Relaxed structures from a DFT study of S on O's site near the interface of amorphous HfO2 on monolayer MoS2

They can include metastable forms and reference structures, such as a clean host or a free molecule. Learned potentials proposed many of the starting structures, and made any amorphous part.

A periodic cell (H16Hf92Mo32O191S65, charge +1, net moment 1 μB), relaxed in HSE06+D3(BJ):
396
Lattice="12.6898 10.9897 0 -12.6898 10.9897 0 0 0 19.6023" pbc="T T T"
S -5.057 6.847 1.534
S -1.864 6.84 1.53
S 1.308 6.855 1.55
S 7.633 6.855 1.53
S -9.793 9.61 1.543
S -3.451 9.61 1.549
S -0.278 9.604 1.546
S 9.232 9.623 1.547
S -5.056 12.343 1.53
S 7.628 12.345 1.548
S -6.646 15.092 1.539
S -3.443 15.081 1.541
S -1.862 17.828 1.514
S 1.311 17.831 1.538
S -0.266 20.6 1.517
S 1.302 1.355 1.558
S -3.447 4.092 1.554
S -0.273 4.096 1.554
S 2.878 4.1 1.576
S 4.452 6.869 1.577
S -6.643 9.604 1.56
S 2.913 9.605 1.584
S 6.04 9.612 1.593
S -8.233 12.349 1.553
S -1.858 12.348 1.569
S 1.306 12.339 1.574
S 4.457 12.344 1.576
S 10.827 12.355 1.571
S -0.269 15.077 1.552
S 2.88 15.077 1.582
S 6.043 15.085 1.553
S 4.451 17.849 1.572
Mo -1.853 19.666 3.042
Mo -0.279 0.429 3.089
Mo -1.864 3.199 3.102
Mo 1.299 3.18 3.11
Mo -6.635 5.935 3.082
Mo -3.465 5.937 3.067
Mo -0.28 5.934 3.081
Mo 2.885 5.934 3.103
Mo 6.057 5.936 3.076
Mo -8.221 8.689 3.096
Mo -5.056 8.677 3.07
Mo -1.858 8.673 3.064
Mo 1.306 8.681 3.084
Mo 4.473 8.682 3.129
Mo 7.641 8.678 3.077
Mo -9.81 11.431 3.098
Mo -6.639 11.433 3.085
Mo -3.471 11.437 3.077
Mo -0.283 11.416 3.102
Mo 2.881 11.428 3.123
Mo 6.052 11.438 3.112
Mo 9.222 11.44 3.086
Mo -8.217 14.176 3.094
Mo -5.048 14.179 3.062
Mo -1.865 14.186 3.096
Mo 1.298 14.168 3.119
Mo 4.471 14.175 3.11
Mo 7.641 14.18 3.079
Mo -3.462 16.927 3.055
Mo -0.279 16.922 3.07
Mo 2.883 16.921 3.099
Mo 1.308 19.667 3.064
S 1.286 1.337 4.632
S -3.466 4.118 4.62
S -0.281 4.122 4.632
S 2.898 4.101 4.643
S -1.883 6.846 4.597
S 4.485 6.835 4.639
S 7.652 6.848 4.604
S -5.045 6.855 4.608
S 1.301 6.851 4.629
S -9.814 9.59 4.625
S -6.627 9.6 4.629
S -3.459 9.575 4.572
S -0.279 9.571 4.608
S 9.248 9.571 4.571
S -8.218 12.345 4.632
S -1.895 12.342 4.625
S 1.279 12.329 4.646
S 10.806 12.342 4.625
S -5.057 12.358 4.612
S 7.642 12.361 4.631
S -6.619 15.096 4.611
S -3.469 15.107 4.607
S -0.288 15.115 4.63
S 6.068 15.102 4.624
S -1.882 17.841 4.579
S 1.299 17.844 4.618
S 4.477 17.842 4.627
S -0.274 20.559 4.586
S 2.876 9.588 4.655
S 6.077 9.596 4.652
S 4.47 12.349 4.656
S 2.893 15.097 4.651
H -3.66 10.111 6.666
H 9.048 10.139 6.659
H -1.383 7.457 6.924
H -1.412 18.439 6.916
H -3.668 3.422 7.14
H -3.682 14.395 7.127
O 11.895 10.686 7.245
O -10.206 13.035 7.216
O 2.472 13.034 7.218
O -0.619 2.588 7.331
O -0.794 10.663 7.277
O -3.539 10.78 7.345
O 9.155 10.805 7.343
O -0.646 13.568 7.325
O -0.552 18.523 7.335
H 6.289 5.455 7.447
O -0.534 7.532 7.368
H 6.291 16.428 7.439
Hf -1.971 12.179 7.53
Hf 10.729 12.205 7.534
O 1.596 4.784 7.614
O -5.959 6.295 7.551
O 6.693 6.328 7.568
O 3.627 6.655 7.64
O 1.579 15.761 7.605
O 3.621 17.609 7.64
O -8.393 9.808 7.809
O 4.296 9.817 7.827
O -7.373 14.897 7.792
O 5.316 14.884 7.804
O -10.795 9.799 7.942
O -3.756 13.813 7.896
O 8.958 13.825 7.907
O 1.897 9.79 7.979
O -7.525 12.088 8.231
Hf 1.05 2.873 8.321
Hf 3.594 4.768 8.282
Hf -9.601 11.515 8.301
Hf 3.085 11.523 8.305
O 5.163 12.098 8.256
Hf 1.019 13.856 8.323
Hf 3.578 15.723 8.281
O -1.698 16.018 8.331
O -1.664 4.997 8.36
Hf -0.035 9.301 8.428
Hf -0.042 20.298 8.377
O -5.131 8.985 8.477
O 7.547 9.008 8.474
Hf 0.084 16.829 8.544
Hf 0.1 5.839 8.557
Hf -9.453 8.239 8.607
Hf 3.245 8.248 8.648
Hf -6.114 13.594 8.636
Hf 6.581 13.597 8.655
Hf -6.716 10.228 8.82
Hf 5.969 10.242 8.841
O 1.273 18.533 9.038
O 1.287 7.524 9.079
O -5.203 11.667 9.232
O 7.498 11.681 9.245
O 1.052 1.146 9.294
Hf -5.49 7.059 9.252
Hf 7.185 7.085 9.265
O 1.02 12.113 9.29
O -3.587 6.422 9.443
O -1.986 8.849 9.424
Hf -3.593 10.063 9.397
Hf 9.104 10.076 9.385
O -2.235 11.707 9.43
O 10.468 11.72 9.432
O -3.611 17.427 9.432
O -1.988 19.844 9.385
O -7.399 8.083 9.55
O 2.981 3.247 9.584
Hf -3.08 4.4 9.611
O 5.281 8.123 9.598
O 2.94 14.198 9.585
O -5.221 15.376 9.557
Hf -3.091 15.403 9.594
O 7.487 15.371 9.565
O 0.617 4.277 9.916
O 0.535 15.258 9.86
O 3.66 5.602 10.173
O 3.717 16.518 10.172
O -9.532 11.187 10.308
O 3.154 11.19 10.309
O 0.428 20.735 10.332
O -0.504 6.54 10.435
O 0.452 9.689 10.39
O -0.483 17.555 10.435
O -6.752 13.529 10.501
O 5.964 13.533 10.528
O -1.556 3.191 10.577
O -1.595 14.193 10.576
O 3.051 19.289 10.725
O 3.044 8.313 10.779
O -4.243 8.545 10.849
O 8.448 8.558 10.83
O -6.913 10.573 10.752
O 5.796 10.598 10.78
Hf -2.477 7.356 10.936
Hf -2.471 18.348 10.91
O -4.148 13.629 11.009
O 8.579 13.646 11.03
O -6.205 6.22 11.072
O 6.464 6.23 11.073
Hf 0.871 18.973 11.145
Hf 0.885 7.902 11.189
Hf -11.517 11.539 11.18
Hf 1.159 11.517 11.171
Hf 4.599 6.994 11.322
O -3.826 10.935 11.3
O 8.898 10.94 11.305
Hf -2.394 12.567 11.303
Hf 10.324 12.555 11.324
Hf 4.613 17.979 11.268
Hf 2.893 4.051 11.436
O -2.419 5.341 11.391
Hf -5.598 12.057 11.401
Hf 7.131 12.066 11.421
O -2.422 16.346 11.353
Hf 2.97 14.967 11.456
Hf -5.878 15.148 11.53
Hf -0.492 4.668 11.605
Hf 6.854 15.156 11.557
Hf -0.483 15.68 11.607
Hf -8.654 10.205 11.836
Hf 4.052 10.227 11.834
O 1.531 16.377 11.948
O 1.464 5.511 12.005
O 1.772 2.346 12.096
O -1.026 8.221 12.137
O 1.814 13.268 12.123
O -1.043 19.27 12.111
O -0.628 0.78 12.209
O -0.638 11.773 12.184
O 4.843 4.263 12.271
O 4.903 15.219 12.296
O -7.475 8.609 12.465
O 5.171 8.629 12.525
O -10.624 10.245 12.457
O 2.094 10.29 12.506
Hf 8.298 9.313 12.743
Hf -4.415 9.325 12.754
O -3.386 18.397 12.947
O -4.491 4.69 13.037
O -3.403 7.424 12.988
O -8.154 11.63 13.023
O -5.841 13.432 13.013
O 6.886 13.418 13.047
O -4.511 15.676 12.989
O 1.524 18.877 12.995
O 1.544 7.909 13.067
O 4.543 11.6 13.087
O 3.78 17.533 13.12
O 3.748 6.554 13.163
O -5.563 10.893 13.16
O 7.149 10.882 13.164
O -2.867 12.706 13.283
O 9.839 12.692 13.31
O -0.352 14.582 13.348
O -0.366 3.674 13.396
O 9.984 9.833 13.527
O -2.706 9.868 13.489
O -0.481 17.143 13.583
O 2.734 4.102 13.697
O 2.798 15.02 13.685
O -0.428 6.269 13.847
Hf 1.815 17.076 13.951
Hf -1.606 18.924 14.023
Hf 1.311 2.63 14.14
Hf 1.752 6.123 14.052
Hf -1.642 7.996 14.061
Hf 11.204 11.346 14.146
Hf -1.481 11.38 14.117
Hf 1.33 13.612 14.142
O -6.651 5.981 14.19
O 6.014 5.998 14.17
Hf -4.16 14.02 14.243
Hf -7.651 7.77 14.312
O 7.232 8.32 14.333
Hf 1.633 9.484 14.33
Hf 8.569 14.025 14.289
Hf -4.626 17.276 14.333
Hf 1.616 20.451 14.349
Hf 4.612 4.534 14.417
Hf -4.622 6.306 14.385
Hf 5.01 7.777 14.363
O -5.5 8.338 14.375
Hf -6.797 11.911 14.418
Hf 5.94 11.908 14.438
Hf 4.658 15.487 14.425
O -0.401 9.631 14.528
O -11.004 11.542 14.633
O -0.43 20.558 14.568
O -9.121 9.125 14.803
O 1.693 11.459 14.818
O 3.529 9.13 15.024
O -2.675 6.222 15.141
O -7.904 13.543 15.098
O 4.813 13.521 15.11
Hf -1.108 15.795 15.107
O -2.684 17.174 15.07
O -0.236 1.785 15.341
Hf -1.116 4.81 15.251
O -0.227 12.814 15.329
O 0.952 15.581 15.294
O 1.406 18.539 15.337
O 0.949 4.622 15.399
O -2.502 14.296 15.422
O -2.487 3.296 15.477
O -4.855 4.555 15.509
O 3.445 5.938 15.489
O 1.291 7.741 15.547
O -5.171 12.811 15.508
O 7.559 12.801 15.546
O -4.889 15.529 15.462
O 3.455 16.841 15.457
O -6.982 10.337 15.643
O 5.839 10.335 15.695
O -2.774 8.75 15.848
O 10.216 11.522 15.82
O -2.492 11.575 15.777
O 9.769 8.746 15.907
O 2.262 2.609 16.09
O 2.265 13.617 16.125
O -7.442 7.838 16.346
O 5.437 7.862 16.322
O -0.712 17.633 16.277
O 7.921 6.897 16.427
O -4.845 6.95 16.455
Hf 7.306 8.894 16.498
O -0.79 6.437 16.644
Hf -5.621 8.932 16.581
O -11.035 9.69 16.605
O -7.414 15.543 16.575
O 5.288 15.502 16.587
Hf -11.397 11.717 16.689
Hf -8.787 9.534 16.816
Hf 1.308 11.822 16.819
Hf 4.217 9.56 16.934
Hf -1.49 13.136 16.976
Hf -1.442 2.078 17.05
Hf -2.63 7.149 17.126
O -4.606 10.582 17.094
Hf -8.448 13.458 17.061
Hf 4.267 13.515 17.066
O -0.864 15.143 17.105
Hf -2.531 18.103 17.066
O -0.823 4.033 17.197
O 8.14 10.572 17.235
O 3.417 11.508 17.159
Hf 0.818 18.763 17.184
Hf 1.25 3.96 17.335
Hf -5.492 5.081 17.322
Hf -2.468 10.22 17.314
O -0.615 11.134 17.321
O -9.34 11.538 17.255
Hf 1.214 15.048 17.267
Hf -5.48 16.081 17.287
Hf 0.689 7.583 17.38
Hf 10.27 10.204 17.379
O 12.095 11.122 17.41
Hf 3.8 17.022 17.428
Hf 3.835 5.992 17.465
Hf -4.947 12.579 17.476
Hf 7.757 12.569 17.52
O 3.238 7.966 17.722
O 1.595 16.969 17.814
O 3.064 18.933 17.776
O 1.675 5.913 17.941
O -6.886 12.581 17.892
O 5.801 12.616 17.9
O -1.099 19.464 17.877
O 0.602 2.186 18.024
O 3.276 3.991 18.039
O -1.26 8.488 17.954
O 0.513 13.28 18.002
O 3.234 15.049 18.019
O -7.046 9.506 18.117
O -2.937 12.297 18.148
O -4.863 14.455 18.108
O 7.83 14.451 18.146
O 8.954 8.484 18.243
O -3.891 8.557 18.205
O 5.93 9.293 18.176
O 9.769 12.299 18.202
O -3.507 16.659 18.206
O -3.582 5.697 18.272
S 1.374 9.814 18.392
O -7.029 6.097 18.495
O 5.707 6.142 18.493
H -6.878 10.389 18.468
H -3.217 4.926 18.712
H 6.209 10.014 18.746
H -3.146 15.89 18.651
H 5.884 7.016 18.857
H -6.862 6.83 19.091
H 8.741 8.299 19.158
H -4.013 8.496 19.155

A periodic cell (H16Hf92Mo32O191S65), relaxed in HSE06+D3(BJ):
396
Lattice="12.6898 10.9897 0 -12.6898 10.9897 0 0 0 19.6023" pbc="T T T"
S -3.402 4.098 1.549
S -1.814 6.845 1.523
S -5.013 6.853 1.532
S 7.674 6.862 1.535
S -9.746 9.616 1.544
S -3.405 9.617 1.544
S -0.215 9.609 1.529
S 9.275 9.627 1.546
S -5.015 12.351 1.529
S 7.671 12.351 1.549
S -6.602 15.1 1.546
S -3.402 15.086 1.538
S -0.223 15.083 1.548
S -1.818 17.832 1.513
S 1.359 17.836 1.539
S -0.22 20.604 1.514
S 1.349 1.363 1.556
S -0.225 4.102 1.552
S 2.927 4.111 1.584
S 1.36 6.863 1.554
S 4.5 6.88 1.588
S -6.599 9.61 1.559
S 2.96 9.61 1.589
S 6.086 9.617 1.6
S 1.357 12.344 1.567
S 4.504 12.349 1.579
S -8.188 12.358 1.556
S -1.813 12.354 1.559
S 10.871 12.361 1.566
S 2.929 15.085 1.583
S 6.088 15.093 1.554
S 4.496 17.857 1.578
Mo -1.808 19.672 3.04
Mo -0.235 0.435 3.085
Mo -1.818 3.205 3.098
Mo 1.344 3.187 3.11
Mo -6.589 5.943 3.084
Mo -3.417 5.944 3.062
Mo -0.232 5.941 3.078
Mo 2.932 5.943 3.112
Mo 6.103 5.942 3.085
Mo -8.174 8.696 3.099
Mo -5.009 8.683 3.067
Mo -1.806 8.681 3.052
Mo 1.355 8.689 3.088
Mo 4.519 8.692 3.139
Mo 7.688 8.685 3.083
Mo -9.765 11.437 3.098
Mo -6.593 11.439 3.086
Mo -3.425 11.444 3.07
Mo -0.236 11.421 3.091
Mo 2.927 11.434 3.125
Mo 6.098 11.444 3.117
Mo 9.268 11.446 3.083
Mo -8.172 14.183 3.101
Mo -5.003 14.184 3.064
Mo -1.82 14.19 3.09
Mo 1.343 14.173 3.115
Mo 4.517 14.181 3.113
Mo 7.688 14.188 3.078
Mo -3.418 16.932 3.054
Mo -0.234 16.927 3.068
Mo 2.928 16.927 3.103
Mo 1.353 19.673 3.064
S 1.327 1.343 4.628
S -3.418 4.126 4.616
S -0.238 4.128 4.63
S 2.941 4.107 4.649
S 4.531 6.843 4.649
S -4.995 6.862 4.606
S -1.836 6.857 4.589
S 1.343 6.859 4.633
S 7.701 6.853 4.61
S -9.77 9.597 4.626
S -6.578 9.606 4.629
S -3.406 9.581 4.563
S -0.235 9.581 4.602
S 9.297 9.58 4.572
S -8.174 12.349 4.635
S -1.849 12.345 4.617
S 1.32 12.335 4.641
S 10.85 12.349 4.621
S -5.009 12.362 4.611
S 7.69 12.369 4.631
S -6.571 15.1 4.617
S -3.421 15.111 4.605
S -0.244 15.118 4.627
S 6.116 15.109 4.626
S -1.837 17.845 4.575
S 1.341 17.85 4.619
S 4.524 17.848 4.631
S -0.229 20.566 4.585
S 2.919 9.597 4.662
S 6.125 9.605 4.659
S 4.515 12.356 4.66
S 2.936 15.101 4.652
H -3.652 10.103 6.662
H 9.05 10.144 6.668
H -1.376 7.443 6.941
H -1.446 18.431 6.93
H -3.663 3.425 7.144
H -3.691 14.394 7.126
O 11.877 10.68 7.243
O -10.233 13.019 7.203
O 2.458 13.013 7.223
O -0.622 2.587 7.334
O -0.793 10.652 7.29
O -3.544 10.776 7.337
O 9.14 10.816 7.348
O -0.652 13.563 7.33
O -0.577 18.516 7.33
O -0.528 7.519 7.386
H 6.282 16.425 7.436
H 6.284 5.466 7.451
O -5.966 6.291 7.542
Hf -1.971 12.169 7.533
Hf 10.723 12.208 7.544
O 1.584 4.783 7.62
O 6.667 6.346 7.578
O 3.612 6.669 7.615
O 1.565 15.75 7.599
O 3.606 17.605 7.626
O -8.409 9.799 7.801
O -7.382 14.9 7.77
O 5.302 14.88 7.8
O -10.812 9.789 7.932
O 4.286 9.802 7.85
O -3.773 13.811 7.894
O 8.963 13.827 7.91
O 1.893 9.77 7.998
O -7.543 12.083 8.213
Hf 1.05 2.87 8.323
Hf 3.589 4.784 8.261
Hf -9.617 11.504 8.291
Hf 3.067 11.503 8.318
O 5.144 12.095 8.268
Hf 1.014 13.845 8.333
Hf 3.563 15.72 8.275
O -1.728 16.02 8.321
O -1.646 4.981 8.386
Hf -0.062 20.288 8.371
O -5.141 8.982 8.47
O 7.525 9.019 8.486
Hf -0.036 9.292 8.452
Hf 0.061 16.818 8.536
Hf 0.104 5.84 8.581
Hf -9.469 8.229 8.602
Hf -6.134 13.595 8.627
Hf 3.249 8.226 8.688
Hf 6.564 13.596 8.664
Hf -6.729 10.225 8.806
Hf 5.95 10.248 8.866
O 1.257 18.522 9.027
O 1.286 7.515 9.106
Hf -5.497 7.054 9.246
O -5.22 11.669 9.216
O 1.036 1.143 9.291
Hf 7.158 7.101 9.28
O 7.484 11.689 9.252
O 1.015 12.102 9.305
O -3.591 6.419 9.434
O -1.999 8.849 9.426
Hf -3.607 10.061 9.394
Hf 9.088 10.084 9.394
O -2.247 11.702 9.428
O 10.46 11.726 9.44
O -3.639 17.434 9.438
O -2.01 19.847 9.38
O 2.989 3.245 9.55
O -7.411 8.075 9.539
O -5.25 15.377 9.549
Hf -3.09 4.397 9.621
O 5.254 8.112 9.632
O 2.923 14.198 9.581
Hf -3.119 15.409 9.592
O 7.475 15.373 9.562
O 0.51 15.256 9.85
O 0.669 4.277 9.974
O 3.609 5.635 10.137
O 3.708 16.517 10.161
O -9.551 11.178 10.292
O 3.143 11.163 10.319
O 0.409 20.727 10.32
O -0.527 6.54 10.442
O 0.447 9.677 10.409
O -0.512 17.556 10.419
O -6.784 13.531 10.487
O 5.95 13.539 10.534
O -1.552 3.199 10.582
O -1.623 14.199 10.566
O -6.929 10.573 10.733
O 3.038 19.28 10.717
O 3.033 8.287 10.836
O -4.256 8.544 10.846
O 8.431 8.57 10.837
O 5.787 10.607 10.802
Hf -2.493 7.358 10.942
Hf -2.494 18.352 10.92
O -4.173 13.627 10.998
O 8.575 13.66 11.027
O -6.21 6.225 11.065
O 6.456 6.24 11.082
Hf 0.843 18.963 11.138
Hf 0.876 7.883 11.224
Hf -11.539 11.53 11.176
Hf 1.149 11.505 11.193
O -3.846 10.938 11.289
O 8.886 10.951 11.312
Hf -2.412 12.57 11.3
Hf 10.316 12.565 11.332
Hf 4.604 17.971 11.264
Hf 2.798 4.068 11.387
O -2.445 5.342 11.398
Hf 4.573 6.934 11.389
Hf -5.62 12.064 11.389
Hf 7.119 12.074 11.438
O -2.449 16.347 11.351
Hf 2.957 14.966 11.457
Hf -5.92 15.158 11.517
Hf -0.517 4.681 11.633
Hf 6.845 15.162 11.562
Hf -0.506 15.686 11.601
Hf -8.67 10.194 11.815
Hf 4.035 10.196 11.844
O 1.519 16.379 11.929
O 1.44 5.571 12.01
O 1.738 2.341 12.071
O -1.047 8.222 12.139
O 1.808 13.266 12.118
O -1.062 19.27 12.109
O -0.648 0.766 12.21
O 4.787 4.383 12.215
O -0.658 11.775 12.18
O 4.893 15.241 12.287
O -7.474 8.611 12.447
O -10.638 10.235 12.44
O 5.181 8.613 12.52
O 2.084 10.289 12.536
Hf -4.426 9.334 12.751
Hf 8.277 9.317 12.756
O -4.502 4.697 13.044
O -3.418 7.429 12.991
O -8.174 11.621 12.997
O -5.894 13.448 12.991
O 6.87 13.431 13.042
O -4.56 15.687 12.976
O -3.412 18.398 12.951
O 1.501 18.871 12.98
O 1.493 7.927 13.108
O -5.577 10.906 13.146
O 4.522 11.57 13.104
O 3.769 17.55 13.117
O 7.144 10.898 13.181
O 3.714 6.603 13.263
O -2.893 12.713 13.27
O 9.821 12.694 13.312
O -0.375 14.582 13.32
O -0.393 3.656 13.386
O 9.967 9.825 13.53
O -2.721 9.874 13.485
O -0.521 17.132 13.532
O 2.702 4.091 13.647
O 2.791 15.026 13.672
O -0.463 6.248 13.836
Hf 1.809 17.073 13.938
Hf -1.622 18.909 14.042
Hf 1.287 2.627 14.13
Hf 1.727 6.129 14.088
Hf -1.652 8.003 14.069
Hf -1.498 11.397 14.125
Hf 1.313 13.614 14.142
O -6.658 5.995 14.179
O 5.969 6.022 14.205
Hf 11.181 11.336 14.151
Hf -4.194 14.028 14.221
Hf -7.652 7.786 14.301
O 7.215 8.331 14.349
Hf 8.544 14.025 14.295
Hf -4.665 17.284 14.335
Hf 1.602 20.442 14.331
Hf 4.567 4.54 14.416
Hf -4.628 6.316 14.395
Hf 5.026 7.846 14.4
O -5.505 8.351 14.376
Hf 1.608 9.496 14.375
Hf -6.827 11.911 14.4
Hf 4.652 15.496 14.428
O -0.427 9.64 14.542
Hf 5.904 11.886 14.464
O -11.028 11.53 14.614
O -0.442 20.551 14.564
O -9.131 9.131 14.785
O 1.639 11.49 14.812
O 3.495 9.122 15.058
O -7.948 13.531 15.066
O 4.819 13.544 15.11
Hf -1.137 15.793 15.063
O -2.729 17.153 15.06
O -2.682 6.241 15.159
O -0.263 1.763 15.334
Hf -1.144 4.816 15.271
O -0.277 12.867 15.297
O 0.921 15.606 15.262
O 1.423 18.536 15.319
O 0.908 4.577 15.385
O -2.544 14.315 15.397
O -4.927 15.528 15.447
O -2.507 3.292 15.478
O -4.861 4.567 15.512
O 3.353 5.772 15.547
O -5.206 12.815 15.48
O 3.433 16.83 15.451
O 1.282 7.697 15.554
O -6.997 10.334 15.625
O 7.534 12.803 15.552
O 5.804 10.306 15.68
O 10.173 11.516 15.818
O -2.549 11.602 15.754
O 9.764 8.745 15.904
O -2.75 8.759 15.852
O 2.234 2.58 16.075
O 2.236 13.66 16.102
O -0.754 17.726 16.151
O -7.457 7.836 16.335
O 7.889 6.903 16.429
O 5.407 7.865 16.36
O -4.854 6.969 16.463
Hf 7.218 8.909 16.541
Hf -5.629 8.94 16.576
O -11.054 9.675 16.59
O -7.423 15.473 16.591
O 5.295 15.55 16.582
O -0.767 6.432 16.659
Hf -11.428 11.695 16.669
Hf -8.803 9.519 16.806
Hf 1.287 11.848 16.834
Hf -1.47 2.056 17.044
Hf 4.045 9.496 17.024
Hf -1.522 13.163 16.959
Hf -8.467 13.411 17.044
Hf -2.565 18.095 17.048
Hf -2.581 7.176 17.142
O -4.61 10.577 17.078
O 3.459 11.616 17.09
Hf 4.255 13.52 17.067
O -0.897 15.198 17.069
O -0.856 4.01 17.208
O -9.367 11.511 17.247
Hf 1.19 15.074 17.241
Hf 0.78 18.77 17.154
Hf 1.209 3.918 17.33
Hf -5.486 5.103 17.327
Hf -2.443 10.247 17.306
O 8.095 10.576 17.263
O -0.664 11.218 17.291
Hf -5.495 16.068 17.281
Hf 0.768 7.577 17.425
Hf 10.229 10.189 17.377
O 12.064 11.08 17.384
Hf -4.957 12.57 17.443
Hf 3.801 17.026 17.415
Hf 3.811 5.84 17.509
Hf 7.746 12.586 17.526
O 3.23 7.723 17.703
O 1.542 16.995 17.795
O 3.061 18.932 17.779
O -1.196 8.509 17.948
O -6.895 12.54 17.875
O 5.811 12.679 17.937
O -1.132 19.421 17.898
O 0.558 2.142 18.015
O 1.616 5.814 17.997
O 0.478 13.332 17.997
O 3.209 15.079 18.006
O 3.235 3.864 18.084
O -7.057 9.52 18.105
O -2.963 12.313 18.141
O -4.878 14.44 18.097
O 7.869 14.474 18.135
O 8.918 8.476 18.241
O -3.846 8.582 18.218
O 5.814 9.36 18.203
S 1.721 9.825 18.177
O 9.758 12.278 18.214
O -3.531 16.652 18.205
O -3.564 5.726 18.273
H -6.897 10.421 18.419
O -7.031 6.114 18.501
O 5.698 6.069 18.514
H -3.165 15.878 18.637
H -3.195 4.936 18.676
H 6.069 10.131 18.715
H 5.836 6.945 18.886
H -6.873 6.861 19.081
H 8.735 8.281 19.16
H -3.965 8.509 19.166
